Calculated properties

crystal & space group & case & method & remark & result \\
\hline
AlN & - & silicon-germanium pair (Si$_{\mathrm{Al}}$–Ge$_{\mathrm{Al}}$), charge -2, atom: Si with 4 N at 1.65 to 1.81 Å, part of the defect & r2SCAN ΔSCF & such values missed their lab check; the frozen core may make Si's shifts 10 to 20% too large & Si 2p binding energy minus that of silicon substituting for aluminum in charge state +1 -1.91 eV; Si 2p initial-state CLS vs. Si_Al (q = +1) -1.86 eV; final-state relaxation contribution to the Si 2p BE shift (reference: Si on the Al sublattice at charge +1) -0.05 eV \\
CO$_{2}$* → CO* + O* on η2-CuAl(001) (Al/Cu-terminated, axis convention b < c < a) & - & - & optB88-vdW//rev-vdW-DF2 & the same calculation in rev-vdW-DF2 missed its lab check & energy barrier for the surface reaction from the adsorbed initial state 0.81 eV; transition-state energy relative to the gas-phase reactant -0.90 eV \\
AlAs$_{8}$Ga$_{7}$ & #216 & strontium incorporated on the gallium sublattice (Sr$_{\mathrm{Ga}}$), ordered alloy, 24g site, CN = 4 (As), mean bond 2.46 Å & DD-RSH-CAM & may be too deep; unreliable, as a larger cell changes the relaxation energy greatly; this method missed its lab check on levels & lattice reorganization energy λ (e⁻ capture, initial q = 0) 0.27 eV; average phonon energy for electron capture in charge state 0 16 meV \\
MgO & Fm-3m & Na on Mg's site next to a vacancy of O, charge 0, spin 1/2, about C4v symmetry, nucleus: Na with 5 O at 2.21 to 2.22 Å, part of the defect, 4.27 Å from the atom with the most spin & HSE06 & the isotropic part lacks core polarization & ²³Na HFC principal value A$_{i}$ (smallest in magnitude) 35.3 MHz; ²³Na A-tensor eigenvalue with the second-largest absolute value 35.3 MHz; ²³Na A-tensor eigenvalue with the largest absolute value 55.6 MHz \\
amorphous SiO$_{2}$ film with TaN(001) top and bottom electrodes and 4.0 × 10¹⁴ cm⁻² of extra oxygen & - & Si atom (bonded to 3 O at 1.63 to 1.65 Å and 1 N at 1.69 Å; bonded to the added N; 2.9 Å into the amorphous SiO2 from the electrode's outer plane) at interstitial N (2.0 Å into the amorphous SiO2 from the electrode's outer plane) in a stack & r2SCAN ΔSCF & atoms' shifts narrowly missed their lab check; one small model of the interface; atoms move off their sites; the shift's zero is unsure by a few tenths of an eV; the frozen core made Si's shifts 12% too large in test molecules & ΔBE(Si 2p) vs. the defect-free a-SiO$_{2}$ average at 3–5.5 Å from the metal -1.56 eV \\
CuAu-I ordered InGaAs2 & P-4m2 & vacancy of Ga next to interstitial H, In and Ga in alternate (001) planes (the real alloy is mostly random), charge -2, Cs symmetry, local vibrational mode: the highest of 3, mainly a stretch of As-H & r2SCAN & - & fractional contribution of the defect's hydrogen atom to the kinetic energy of the mode 0.99; polar angle θ of the displacement relative to c (defect H) 53 deg \\
H$_{2}$O$_{2}$* decomposition to 2 OH* on the acetylacetonate-covered Mo(110) surface (2.3 ligands/nm²) & - & 1.75 nm² cell, acac: acetylacetonate & r2SCAN+rVV10//rev-vdW-DF2 & the same calculation in rev-vdW-DF2 missed its lab check on clean surfaces' barriers; the layer has a lower arrangement that the search missed; no saddle, as the path falls straight to the products; a reactant or product has no intact minimum & E$_{a}$,app along the proposed path (gas-phase reactant as reference) -1.18 eV \\
amorphous InGaZnO4 of low density (5.53 g/cm³) & - & O atom (neighbours Ga at 1.80 Å (which has 4 O), Zn at 1.88 Å (4 O), Zn at 1.95 Å (5 O)), defect-free, quenched sample 5, 1 eV broadening, energy scale calibrated to ZnO's measured peak & r2SCAN with a full core hole & not checked against measurements; a learned potential made the glass & O K-edge absorption intensity at the top of peak 1 of 2 (as a cross section) 1.22 Mb; X-ray absorption cross-section σ at the 2nd of 2 O K-edge peaks 0.77 Mb \\
cyclo[C(CH$_{3}$)(Si)CHCHCHCH] adsorbed on Sc/Si-terminated ScSi(010) (axes c < a < b) & - & - & RPBE//rev-vdW-DF2 & the same calculation in rev-vdW-DF2 missed its lab check; some starts fell apart, so it may be short-lived & energy of formation from CH$_{4}$(g), SiH$_{4}$(g) and H$_{2}$(g) 7.19 eV \\
a-In–Ga–Zn–O with cation ratio In:Ga:Zn = 2:3:1 & - & O atom (bonded to 1 In and 2 Ga; to 2 In and 1 Ga without the defect; 3.95 Å from the defect) at an O vacancy holding one H (charge +1; as H on metal; the missing O was bonded to 1 In, 2 Ga and 1 Zn; nearest metals Ga at 2.0 Å, Zn at 2.1 Å, In at 2.3 Å, Ga at 2.4 Å and Ga at 3.4 Å) & r2SCAN & such values missed their lab check; a learned potential made the glass; includes a lasting rearrangement of the glass & ¹⁷O quadrupole coupling C_Q (eQV_zz/h) -4.01 MHz; asymmetry η$_{Q}$ of the quadrupole coupling tensor 0.88 \\
dissociation of adsorbed IrF$_{6}$ into adsorbed IrF$_{5}$ and F on O-precovered Ir(111) (7.8 O atoms per nm²) & - & supercell area of 1.03 nm² & harmonic transition-state theory on optB88-vdW//rev-vdW-DF2 & the same calculation in rev-vdW-DF2 missed its lab check on clean surfaces' barriers; may be too fast, as any rise to the separated fragments isn't counted & decadic logarithm of the forward rate coefficient in s⁻¹ at 200 °C 0.2; decadic logarithm of the forward rate coefficient in s⁻¹ at 300 °C 2.3; decadic logarithm of the forward rate coefficient in s⁻¹ at 400 °C 3.8; log10(reaction probability per collision from the gas) at 300 °C, site blocking by the layer ignored -0.1 \\
β-Si$_{3}$N$_{4}$(0001) surface with 6.0 NH$_{2}$ and 6.0 NH groups per nm² & - & C atom (in C8H21N3Ta; bonded to 2 H, N and C; one of 2 alike) of the adsorbed product of the step N-Ta(NtBu)(NEt2)2* + NH3 → N-Ta(NtBu)(NH2)(NEt2)* + HNEt2 (earlier: Ta(NtBu)(NEt2)3 binds at N-H and loses NEt2 as HNEt2), areal coverage of 0.67 per square nanometer & PBEsol ΔSCF on r2SCAN+rVV10 geometries & its lab check passed, but had no case like this; the product may have lower forms & C 1s BE (vs. E$_{vac}$ of the adsorbate-free surface, one-point calibration to experiment) 290.09 eV \\
Ru(0001) surface with a 1/4 ML p(2×2) oxygen adlayer in hcp hollow sites & - & C atom (bonded to 3 H and C; one of 3 alike) of intact adsorbed (3-aminopropyl)triethoxysilane, areal coverage of 0.57 per square nanometer & PBEsol ΔSCF on r2SCAN+rVV10 geometries & its lab check passed, but had no case like this; the hole is probably overscreened in this small cell; a charge-transfer final state, so the main line may lie higher & C 1s BE (vs. E$_{F}$, one-point calibration to experiment) 285.96 eV \\
4H-SiC(000-1), with one H on each top C atom & - & etch step (*Si)3CH + O(g) → (*Si)3C• + OH(g) (O• taking H), 0.98 nm² cell & r2SCAN+rVV10 & not checked against measurements; on the hexagonally stacked one of this polytype's two terraces; the gas has taken charge in one state, which semilocal DFT tends to put too low & reactant adsorption energy before reaction (negative means binding) -0.38 eV \\
alpha-BeO & - & iridium incorporated on the beryllium sublattice (Ir$_{\mathrm{Be}}$) & r2SCAN & this charge state isn't settled & d$_{NN}$(Ir–O) at q = 0 2.03 angstrom; Δr(Ir) from the lattice site, q = 0 0.01 angstrom \\
MgSe$_{4}$Zn$_{3}$ & #215 & arsenic incorporated on the selenium sublattice (As$_{\mathrm{Se}}$), atomically ordered alloy, growth limit most favourable to defect formation, arsenic and selenium chemical potentials of -0.22 and -1.48 eV, respectively, measured from the elements & r2SCAN with HSE06 band edges & not checked against measurements & formation energy at the VBM for charge state +3 1.18 eV; formation energy at the VBM for charge state +2 0.88 eV; formation energy at the VBM for charge state +1 0.96 eV; formation energy at the VBM for charge state 0 1.19 eV; formation energy at the VBM for charge state -1 2.15 eV; ΔH$_{f}$ (E$_{F}$ = E$_{VBM}$ + E$_{g}$/2) 0.84 eV \\
BP (space group F-43m) doped with 6.7×10²⁰ cm⁻³ Ge occupying 1.56% of the B sublattice & - & neutral dopants on a regular lattice, r2SCAN cell of the dopant-free crystal, SOC off & LAK on r2SCAN geometries & the same calculation in HSE06 missed its lab check & Fermi energy measured from the top of the valence band 1.881 eV; electron Drude effective mass 0.376 m₀; ħω_p 1.57 eV \\
HfO$_{2}$ on In$_{2}$O$_{3}$ (both amorphous) & - & In atom (bonded to 4 O at 2.02 to 2.08 Å; 2.1 Å from the defect's centre; 3.7 Å into the amorphous In2O3 from the interface) at an O vacancy with added 2 H (charge +4; 5.2 Å into the amorphous In2O3 from the interface) in a stack & HSE06 & one small model of the interface; includes a wider rearrangement of the stack; an unsure alignment; the passivant doesn't stay bonded at the defect & indium partial atomic charge (IAO scheme, ground state) 1.21 e \\
TeZn & - & hydrogen at an interstitial site (H$_{\mathrm{i}}$), total spin moment of 0 μB in the +1 charge state and 1 μB in the 0 charge state & DD-r2SCAN + one-dimensional multiphonon theory with HSE06 coupling & one charge is never the lowest (negative U); from an extrapolated curve; such values missed their lab check badly, and real capture can be far faster & σ$_{n}$ (direct multiphonon, 300 K, q = +1) 9.8e-14 cm² \\
otherwise H-saturated Si(110) surface & - & band of the bend of SiH bonded to two Cl and Ge (the lower in wavenumber of 2 such; one mode per cell) at the reacting site after the step SiHCl3(g) → SiHCl2* + Cl* (at two bonded surface atoms (bare Ge and bare Ge)), 1.3 nm² surface cell & PBEsol & not checked against measurements; the product may have lower forms; rough, from few k-points & IR intensity per cell summed over both in-plane directions 99 km/mol \\
one Si atom on suspended monolayer hexagonal BN with a single B vacancy, its 3 rim atoms substituted with O & - & - & RPBE-D3(0) on r2SCAN+rVV10 geometries & barely checked against measurements & E(host) + E(free atom) − E(host + atom) at the lowest-energy site 0.91 eV; energy relative to an adatom on the pristine sheet, at its deepest site -0.25 eV \\
polar orthorhombic Hf$_{0.5}$Zr$_{0.5}$O$_{2}$ (space group 29) with cation-site Ca at 6.25% and compensating O vacancies on 3.12% of the O sublattice & - & (111) layer, 0% biaxial strain, one quasi-random Hf$_{15}$Zr$_{15}$Ca$_{2}$O$_{62}$ structure, lowest polarization-inversion path found with no constraint on the path, 32 formula units & r2SCAN & not checked against measurements & energy barrier to polarisation reversal, ΔE$_{b}$ 33.1 meV per formula unit \\
clean W(110) + 10.6 H/nm² & - & recoil ejection of W from the surface, out-of-plane outward kick to W, surface bonds 10 W-W and 3 W-H, 1.06 Å below the highest atom, 0.85 nm² cell, T 0 K & r2SCAN & - & mean length of the W-W bonds anchoring it to the surface, before the kick 2.90 angstrom; average W-H bond length to the surface before the kick 1.96 angstrom; Bader charge on the kicked W atom before the kick 0.36 e; pre-recoil average Bader net charge of the hydrogen atoms bonded to it -0.42 e; pre-recoil average Bader net charge of the tungsten atoms bonded to it 0.16 e \\
baddeleyite-type HfO$_{2}$ & - & sulfur-sulfur pair (S$_{\mathrm{O}}$–S$_{\mathrm{O}}$), minimum-energy configuration at every charge state & HSE06 & not checked against measurements & formation energy change ΔE$_{form}$ of the defect in charge state 0 for a -1.5% hydrostatic change in cell volume 142 meV; formation energy change ΔE$_{form}$ of the defect in charge state 0 for a +1.5% hydrostatic change in cell volume -168 meV; change in defect formation energy at -2% biaxial strain in the (001) plane for charge state 0 1051 meV; change in defect formation energy at +2% biaxial strain in the (001) plane for charge state 0 -977 meV; formation energy relative to the unstrained crystal at -1% strain under [100] uniaxial stress, defect charge 0 28 meV; formation energy relative to the unstrained crystal at +1% strain under [100] uniaxial stress, defect charge 0 -47 meV \\
W_ad on free-standing 1L 2H-WSe$_{2}$ at ε$_{biax}$ = −2% & - & - & r2SCAN+rVV10+SOC & the same atoms are lower as another defect; such values missed their lab check & charge-state transition level (+1/0) referenced to the VBM 0.07 eV; charge-state transition level (+1/0) under the CBM 1.35 eV; defect level ε(+1/0) with respect to the vacuum level -4.96 eV \\
amorphous As2Se3 & - & reaction As-Se + HF → As-F + H-Se of one molecule with one As-Se bond, at one 2.4 Å bond picked as typical, with the attacked As bonded to 3 Se, and the leaving Se to 2 As at an angle of 106° to the bond & rev-vdW-DF2 on r2SCAN+rVV10 geometries & barely checked against measurements; a learned potential made the glass; probably about 0.2 eV too low, to judge by coupled cluster on molecules; the highest of 2 saddles; a higher saddle may lie on the way & saddle-point energy (isolated molecule + pristine glass taken as zero) 0.84 eV; E$_{act}$ with respect to the molecule's most favorable state next to the bond 1.10 eV \\
Al self-interstitial migration along the CsCl-type RuAl Σ3[1-10](112) STGB & - & - & r2SCAN & not checked against measurements; the defect's lowest form includes an antisite, and might come apart; a path might leave an antisite behind & migration barrier in the easiest direction minus the bulk's, plus the segregation energy -0.96 eV \\
N$_{3}$Nb$_{4}$ & #139 & gallium incorporated on the niobium sublattice (Ga$_{\mathrm{Nb}}$), lowest-energy inequivalent site, rich limits bounded by the elemental phases or spontaneous vacancy formation, competing compounds not considered & r2SCAN & not checked against measurements & heat of solution of bulk gallium at the Nb-rich limit 2.59 eV; heat of solution of bulk gallium at the N-rich limit 0.96 eV \\
amorphous gallium zinc oxide with an atomic Ga:Zn ratio of 1:1 & - & O atom (bonded to 1 Ga and 2 Zn; to 2 Ga and 2 Zn without the defect; 3.39 Å from the defect) at an O vacancy (charge +2; the missing O was bonded to 2 Ga and 1 Zn; nearest metals Ga at 2.0 Å, Ga at 2.4 Å, Zn at 2.7 Å, Ga at 3.5 Å and Ga at 3.7 Å) & HSE06 on r2SCAN geometries & such values missed their lab check; a learned potential made the glass & ¹⁷O quadrupole coupling C_Q (eQV_zz/h) -5.05 MHz \\
reaction Mo(cyclo[CCHCHCHCH])(Cp)* → Mo(Cp)* + cyclo[CCHCHCHCH]* on Mo/Si-terminated tetragonal MoSi2(110) & - & - & harmonic transition-state theory on rev-vdW-DF2 & this method missed its lab check on barriers; the saddle has no imaginary mode on a rigid slab & log10 of the reverse rate coefficient in s⁻¹ per surface site at 300 °C, for unit coverages of the reacting species 8.6 \\
Mg at the Σ13 symmetric tilt grain boundary of fcc Cu with boundary plane (431) and tilt axis [-111] & - & solute coverage of one atom per 0.98 nm² & PBEsol & only its sign in r2SCAN was checked against measurements & solute-induced change in the work of separation per solute atom in the Rice-Wang model, lowest-energy site on either fracture surface (negative = embrittling) -0.17 eV \\
rhombohedral LaAlO3 & R-3c & Ca on La's site next to Hf on Al's site, in its lowest form at each charge & DD-r2SCAN & rough, as the host's stress is far from linear; the supercell may bias an open shell's anisotropy; not checked against measurements & lowest of the three principal elastic dipole components, charge +1, Fermi level pinned to the VBM (positive = lattice dilation) 14.9 eV; middle of the three eigenvalues of the elastic dipole P, charge state q = +1, Fermi level pinned at the VBM, P > 0 for expansion 18.0 eV; P$_{max}$(q = +1, E$_{F}$ = E$_{VBM}$), largest eigenvalue of the elastic dipole tensor (positive = expansion) 22.2 eV \\